Calculations on the (C$_{\mathrm{O}}$ + Si$_{\mathrm{Ga}}$) complex in β-Ga$_{2}$O$_{3}$ in C2/m, No. 12 (lowest-energy configuration for each charge state) with r2SCAN (remark: the pair may not be bound; not checked against measurements) yield a defect relaxation volume in charge state +1 at E$_{F}$ = E$_{VBM}$ of 0.3 Å^3, a charge-state +1 relaxation volume, Fermi level pinned to the conduction band edge of 7.5 Å^3, a strain derivative of the defect formation energy, dE_f/dε, for biaxial tension in the (001) plane, q = +1, E$_{F}$ at the VBM of -173 meV/% and a dE^f/dε under [100] uniaxial tension, charge state +1, E$_{F}$ = E$_{V}$ of -83 meV/%.
With HSE06 on r²SCAN geometries, we obtain for an H atom (neighbours Ga at 1.57 Å (which has 3 O), Ga at 1.76 Å (4 O); nearest O at 2.29 and 2.52 Å) at an O vacancy holding one H (charge 0; as H on metal; the missing O was bonded to 3 Ga; nearest metals Ga at 1.7 Å, Ga at 1.8 Å, Ga at 2.2 Å, Ga at 3.4 Å and Ga at 3.5 Å) in amorphous indium gallium oxide with an atomic In:Ga ratio of 1:5 (remark: not checked against measurements; a learned potential made the glass; it may ionize in a larger cell; this form is never the stable one in HSE06) a ¹H a$_{iso}$ of 12 MHz, a principal value of A(¹H) with the smallest magnitude of 10.5 MHz, a ¹H A-tensor principal value (middle by absolute value) of 10.7 MHz and a ¹H A-tensor principal value (largest by absolute value) of 14.7 MHz.
With HSE06, we obtain for O-deficient site (V_O) with added H close to the a-Al$_{2}$O$_{3}$/a-InGaZn$_{4}$O$_{7}$ interface (within non-crystalline Al$_{2}$O$_{3}$, 1.9 Å from interface no. 1) (remark: one site in one model; the passivant doesn't stay bonded at the defect) a spin-only total magnetic moment of the supercell, charge state +3 of 0.00 μB, a distance from the H atom to its nearest bonded neighbor, O, in the +3 charge state of 0.987 Å and an IAO partial charge on H (charge state +3) of 0.38 e.
Calculations on the (B$_{\mathrm{C}}$ + O$_{\mathrm{i}}$) complex in 4H-SiC (4H polytype, charge +1, on the C site with 4 Si at 1.89 Å, atom: O with 1 B at 1.38 Å and 2 Si at 1.75 to 1.76 Å, part of the defect) with r²SCAN ΔSCF (remark: such values missed their lab check) yield an O 1s core-level binding energy shift relative to substitutional O on the C site in charge state +2 of -0.68 eV, an initial-state term of ΔE$_{B}$(O 1s) (reference: O on the C site, defect charge +2) of -1.67 eV and a final-state relaxation contribution to the O 1s BE shift (reference: O on the C sublattice at charge +2) of 0.99 eV.